Calculated properties

DFT (PBEsol) predicts that the Σ5 (310)[001] symmetric tilt grain boundary in bcc Mo (laterally clamped tension normal to the boundary at 0 K, bicrystal with 52 sites, least width 5.2 Å, boundary spacing 13 Å, 450 eV energy cutoff, clean bicrystal length as gauge length, tension counted positive) (remark: not fully relaxed) has a stress along the loading direction at 12% strain of 16.4 GPa.